Computed values

- orthorhombic VB₄O₇ (Cmcm), at a temperature of 600 K: r²SCAN+U cutoff frequency for 50% of the phonon heat transport 123 cm-1, cutoff frequency for 90% of the phonon heat transport 455 cm-1
- orthorhombic ZrHf₂N₄ (Cmcm), at a temperature of 600 K: r2SCAN 3rd-order/2nd-order force ratio in percent for thermal displacements with classical statistics 17, percentage contribution of four-phonon processes to the scattering of heat-carrying phonons 17, tunnelling contribution as a percentage of thermal conductivity 12
- Ag6MnGeS8 (F-43m): r2SCAN one-dimensional rms displacement of Ag atoms at 0 K 0.056 angstrom, one-dimensional rms displacement of Mn atoms at 0 K 0.049 angstrom, one-dimensional rms displacement of Ge atoms at 0 K 0.044 angstrom, one-dimensional rms displacement of S atoms at 0 K 0.057 angstrom
- LaTiNbO6 (C2), holes: HSE06 with spin–orbit coupling peak thermoelectric power factor per relaxation time at 300 K 9.0 ×10¹⁰ W/(m K² s), peak thermoelectric power factor per relaxation time at 600 K 16 ×10¹⁰ W/(m K² s), peak thermoelectric power factor per relaxation time at 900 K 18 ×10¹⁰ W/(m K² s)